DFT results

compound & space group & theory & result & lab value \\
\hline
Cu$_2$ScZr$_2$ & I4/mmm, #139 & DFT-PBEsol & density 6.61 g/cm³; energy above competing phases 21 meV/atom; states at Fermi level 1.19 per eV per atom & - \\
Al$_9$Co$_2$Cs & P6/mmm, #191 & DFT (r2SCAN) & density 3.77 g/cm³; energy above competing phases 7 meV/atom; cohesive energy 3.79 eV/atom; states at Fermi level 0.29 per eV per atom & - \\
Pt2GaGe3 & Pn-3m & DFT (r2SCAN) & density 10.51 g/cm³; energy above competing phases 19 meV/atom; cohesive energy 4.70 eV/atom; states at Fermi level 0.32 per eV per atom & - \\
N$_4$Si$_2$Ta & P$\bar{6}$m2, #187 & r2SCAN+rVV10 & density 6.19 g/cm³; cohesive energy 6.54 eV/atom; states at Fermi level 0.189 per eV per atom & - \\
B$_5$Hf$_2$PbZr & P$\bar{6}$m2, #187 & DFT-PBEsol & density 10.61 g/cm³; energy above competing phases 38 meV/atom; states at Fermi level 0.23 per eV per atom & - \\
CoFe$_3$Ga & Cm, #8 & DFT (r2SCAN) & density 8.23 g/cm³; energy above competing phases 57 meV/atom; cohesive energy 4.43 eV/atom; states at Fermi level 0.44 per eV per atom & - \\
HoAl2 & Fd-3m & DFT (r2SCAN) & density 6.12 g/cm³; energy above competing phases -94 meV/atom; states at Fermi level 0.66 per eV per atom & density 6.095 g/cm³ (X-ray density) \\
CaNi$_3$O$_6$ & P6$_3$22, #182 & r2SCAN+U & density 4.45 g/cm³; energy above competing phases 22 meV/atom & - \\